[DFT (r2SCAN)] self-trapped holes (a peroxide at charge +2) in amorphous Ga-Zn oxide (Ga:Zn = 1:1), charge +2, as a peroxide ion, with O bonded to Ga at 2.09 Å, Ga at 2.18 Å, Zn at 2.29 Å, and O bonded to Zn at 1.97 Å, Zn at 2.03 Å, Zn at 2.07 Å (remark: a learned potential made the glass; the holes would rather be in the valence band): d(O–O) = 1.498 Å, ω_max of the defect (harmonic, host fixed) = 810 1/cm, average partial charge of that oxygen from Bader analysis = -0.71 e